Simulation summary

## CoIrZn6 [Pmm2]
r2SCAN results
length of lattice vector a: 4.215 Å
unit cell dimension b: 5.229 Å
cell length c: 4.752 Å

## GeS5Sc5 [C2/m], S-site Se (site 2 of 3), substitution level 1/20
HSE06 results
average DOS within approximately ±0.4 eV of the Fermi level: 0.184 states/eV per atom

## PdRh3Y4 [P4/mmm]
r2SCAN+SOC results
average DOS within approximately ±0.4 eV of the Fermi level: 0.492 states/eV per atom

## Al2B6Mg [P6/mmm], (10-10)-oriented surface, film thickness 9.1 Å
MS-B86bl results
average DOS within approximately ±0.2 eV of the Fermi level: 0.197 states/eV per atom

## Sc2CuGa2 [P4/mbm], (100) surface, 6.4 Å film
HSE06 results
average DOS within approximately ±0.2 eV of the Fermi level: 0.666 states/eV per atom

## Ta5Al3 [Cmmm], Ti substituting for Ta (site 1 of 3), 1 in 20
mBEEF results
average DOS within approximately ±0.4 eV of the Fermi level: 0.633 states/eV per atom

## Y3Cu4SiGe3 [Imm2]
SevenNet-0 (machine-learned potential) results
aggregate shear-wave velocity VS: 2.375 km/s
Debye temperature from elastic wave velocities: 305.0 K

## InGaTe3 [P1], neutral In vacancy, 30-atom cell
r2SCAN results
mean radial shift ⟨Δr⟩ of the defect's first neighbours (negative if inward): -0.361 Å
largest displacement of a host atom: 0.905 Å

## AsPd2Te [P-6m2]
PBEsol results
heat of formation: -0.32 eV/atom

## AlTi8 [I4/mmm], (001)-oriented surface, film thickness 5.9 Å
HSE06 results
calculated band gap: 0.00 eV

## MoAl2 [Cmcm]
PBEsol results
bulk elastic modulus: 156 GPa

## As3In8N5 [P3m1], In-site Pb (site 2 of 8), substitution level 1/24
LDA results
average DOS within approximately ±0.4 eV of the Fermi level: 0.143 states/eV per atom

## CuNi3Y2 [P63/mmc]
PBEsol results
lowest zone-center optical phonon frequency (negative if imaginary): 77.54 cm⁻¹

## Sn2TiV5 [P-4m2], Sn-site Al, substitution level 1/8
SG4 results
energy of substitution: 0.21 eV

## Sc2In3Ga3N8 [Cm], neutral N vacancy (site 1 of 8), 32-atom cell, from the pure elements
r2SCAN+D3(BJ) results
remark: doubtful: it includes the strain energy of another functional's geometry
defect formation energy: 2.70 eV

## hexagonal BaTiO3 [P63/mmc], Sc substituting for Ti (site 1 of 2), 1 in 6
DD-PBE0 results
remark: doubtful: the cell's symmetry or starting geometry may have kept it from a lower structure
calculated width of the largest electronic gap close to EF: 3.012 eV
calculated gap between the highest occupied and lowest unoccupied levels: 0.000 eV
expt.: undoped BaTiO3 (tetragonal perovskite): band gap 3.2 eV (approximate value)